Crystal	System	Functional	Remark	Result
5-layer stack of WS2 in AbA BcB CbC BaB AcA stacking	bottom-up stacking notation, uppercase anions	rev-vdW-DF2	not checked against measurements	perpendicular separation of neighbouring atomic planes across the gap between layers 1 and 2 from the bottom 3.051 Å; perpendicular separation of neighbouring atomic planes across the gap between layers 2 and 3 from the bottom 3.055 Å; perpendicular separation of neighbouring atomic planes across the gap between layers 3 and 4 from the bottom 3.050 Å; perpendicular separation of neighbouring atomic planes across the gap between layers 4 and 5 from the bottom 3.051 Å
a 3-layer stack of GaS in AbbA CaaC AccA stacking	sites lettered from the bottom, anions in capitals	optB86b-vdW	not checked against measurements	perpendicular separation of neighbouring atomic planes across the gap between layers 1 and 2 from the bottom 3.121 Å; perpendicular separation of neighbouring atomic planes across the gap between layers 2 and 3 from the bottom 3.151 Å
stack of α-In2Se3-type In2S3 (fourfold side down), α-In2Se3-type In2S3 (fourfold side up) and α-In2Se3-type In2S3 (fourfold side down) (bottom to top) in AbBcA BaCcB CaAbC stacking	bottom-up stacking notation, uppercase anions	rev-vdW-DF2	not checked against measurements	perpendicular separation of neighbouring atomic planes across the gap between layers 1 and 2 from the bottom 2.891 Å; perpendicular separation of neighbouring atomic planes across the gap between layers 2 and 3 from the bottom 2.957 Å
2L-WSe2 on 1L-MoSe2 (AbA CaC AcA stacking, lettered from the bottom)	stacking listed bottom to top, anions in uppercase, layers strained to a common in-plane lattice constant	optB86b-vdW	not checked against measurements	perpendicular separation of neighbouring atomic planes across the gap between layers 1 and 2 from the bottom 3.179 Å; perpendicular separation of neighbouring atomic planes across the gap between layers 2 and 3 from the bottom 3.187 Å